crystal  symmetry  functional  result  experimental value
Al$_{2}$CuRh  P4/mmm  r2SCAN  crystal density 6.99 g cm⁻³; decomposition energy ΔE$_{d}$ (compound minus competing phases) 56 meV/atom; cohesive energy 4.83 eV per atom; density of states at the Fermi level 0.27 per eV per atom  -
Cu$_{2}$Se$_{3}$Si  Cc  r2SCAN  crystal density 5.25 g cm⁻³; decomposition energy ΔE$_{d}$ (compound minus competing phases) 18 meV/atom; cohesive energy 3.69 eV per atom  density = 5.15 g/cm³ (β, monoclinic)
SrCaZnBiAs  Cmc21  r2SCAN  crystal density 5.58 g cm⁻³; decomposition energy ΔE$_{d}$ (compound minus competing phases) 23 meV/atom; cohesive energy 3.09 eV per atom  -
YBrCl4  P21  r2SCAN+rVV10  crystal density 3.36 g cm⁻³; decomposition energy ΔE$_{d}$ (compound minus competing phases) 8 meV/atom; cohesive energy 3.68 eV per atom  -
GeHTh  P-6m2  PBE  crystal density 8.66 g cm⁻³; decomposition energy ΔE$_{d}$ (compound minus competing phases) 123 meV/atom; cohesive energy 4.58 eV per atom; density of states at the Fermi level 0.87 per eV per atom  -
NbBO4  I41/amd  r2SCAN  crystal density 5.23 g cm⁻³; decomposition energy ΔE$_{d}$ (compound minus competing phases) -53 meV/atom; cohesive energy 6.80 eV per atom  density = 5.27 g/cm³ (zircon type, X-ray density)
Cl$_{4}$O$_{2}$RbRe  P1  r2SCAN  crystal density 3.70 g cm⁻³; decomposition energy ΔE$_{d}$ (compound minus competing phases) 7 meV/atom; cohesive energy 3.81 eV per atom  -
Ruddlesden–Popper Cs$_{2}$I$_{4}$Sn  -  r2SCAN+rVV10  crystal density 4.17 g cm⁻³; decomposition energy ΔE$_{d}$ (compound minus competing phases) 32 meV/atom; cohesive energy 2.80 eV per atom  -
La$_{3}$N$_{6}$V$_{2}$  I4/mmm  r2SCAN  crystal density 6.58 g cm⁻³; decomposition energy ΔE$_{d}$ (compound minus competing phases) -140 meV/atom; cohesive energy 6.07 eV per atom; density of states at the Fermi level 0.25 per eV per atom  -
C$_{5}$Ca$_{3}$Li$_{4}$O$_{15}$  R32  r2SCAN  crystal density 2.39 g cm⁻³; cohesive energy 5.66 eV per atom  -
CsBrF  Pmma  r2SCAN  crystal density 4.19 g cm⁻³; cohesive energy 2.89 eV per atom  -
Lu$_{6}$Os$_{3}$Y  P4/mmm  r2SCAN  crystal density 11.84 g cm⁻³; decomposition energy ΔE$_{d}$ (compound minus competing phases) 37 meV/atom; cohesive energy 5.73 eV per atom; density of states at the Fermi level 0.51 per eV per atom  -
AlCOSc  R-3m  PBEsol  crystal density 3.61 g cm⁻³  -
CN$_{3}$Zr$_{4}$  P4/mmm  r2SCAN  crystal density 7.06 g cm⁻³; decomposition energy ΔE$_{d}$ (compound minus competing phases) 14 meV/atom; cohesive energy 7.32 eV per atom; density of states at the Fermi level 0.30 per eV per atom  -
GeLa  Pnma  r2SCAN+rVV10  crystal density 6.59 g cm⁻³; density of states at the Fermi level 0.73 per eV per atom  -
NaMo2P4H  P21/m  r2SCAN+rVV10  crystal density 4.58 g cm⁻³; decomposition energy ΔE$_{d}$ (compound minus competing phases) 88 meV/atom; cohesive energy 4.15 eV per atom  -
AsBaNi  P6$_{3}$/mmc  r2SCAN  crystal density 6.27 g cm⁻³; decomposition energy ΔE$_{d}$ (compound minus competing phases) 77 meV/atom; cohesive energy 4.00 eV per atom; density of states at the Fermi level 0.77 per eV per atom  -
As$_{3}$KMg$_{2}$Zn$_{2}$  P-4m2  r2SCAN  crystal density 3.94 g cm⁻³; cohesive energy 2.58 eV per atom  -
P$_{2}$S$_{6}$Tl$_{2}$  Immm  optB86b-vdW  crystal density 4.54 g cm⁻³; decomposition energy ΔE$_{d}$ (compound minus competing phases) -40 meV/atom  -
antiperovskite Mn$_{3}$NZn  Pm-3m  r2SCAN  crystal density 6.62 g cm⁻³; decomposition energy ΔE$_{d}$ (compound minus competing phases) -34 meV/atom; cohesive energy 3.56 eV per atom; density of states at the Fermi level 0.37 per eV per atom  -
BaO$_{3}$Si  Cmc2$_{1}$  r2SCAN+rVV10  crystal density 4.49 g cm⁻³; cohesive energy 6.38 eV per atom  BaO3Si (orthorhombic, P212121): density = 4.399 g/cm³ (298 K)
C$_{3}$Ca$_{3}$N$_{3}$Rh  P6$_{3}$/m  r2SCAN  crystal density 3.11 g cm⁻³; decomposition energy ΔE$_{d}$ (compound minus competing phases) 40 meV/atom; cohesive energy 5.61 eV per atom  -
ordered Na$_{0.5}$Li$_{0.5}$ZnP  P6$_{3}$mc  r2SCAN+rVV10  crystal density 3.32 g cm⁻³; decomposition energy ΔE$_{d}$ (compound minus competing phases) 62 meV/atom; cohesive energy 2.73 eV per atom  -
WP4  C2/c  rev-vdW-DF2  crystal density 6.25 g cm⁻³; decomposition energy ΔE$_{d}$ (compound minus competing phases) -19 meV/atom; density of states at the Fermi level 0.10 per eV per atom  -